{"formula": "F at the Σ11 (113)[11̄0] STGB of Cu (fcc)", "case": "1.18 solute atoms per nm²", "xc": "RPBE", "remark": "the same calculation in r2SCAN missed its lab check", "segregation energy from its most stable site in bulk Cu (negative if bound) (most stable site) [eV]": -0.40}
{"formula": "O diffusion along the coincidence interface of Cu(111) with Ta-terminated WC-type TaN(0001)", "case": "matched at 4:3 surface cells, rotated by 30°, TaN strained by -0.6% and -0.6%", "xc": "PBEsol", "remark": "the same calculation in r2SCAN missed its lab check; an idealized interface", "segregation energy from its most stable site in bulk Cu (negative if bound) [eV]": -2.74}